DFT results

Ir/Ir(111), single adatom at an A-type step with alternating Ir and Ru edge atoms by transition-state theory on RPBE with PBEsol's prefactor (remark: the same calculation in r2SCAN+rVV10 missed its lab check on barriers; the added element's arrangement is assumed; the prefactor is assumed, and may be tenfold off) -> interlayer mass-transport rate per path, exchange mechanism, downward, at 25 °C 6.5e+06 s⁻¹, interlayer mass-transport rate per path, exchange mechanism, downward, at 100 °C 8.9e+07 s⁻¹, interlayer mass-transport rate per path, exchange mechanism, downward, at 250 °C 1.8e+09 s⁻¹, interlayer mass-transport rate per path, exchange mechanism, downward, at 400 °C 9.2e+09 s⁻¹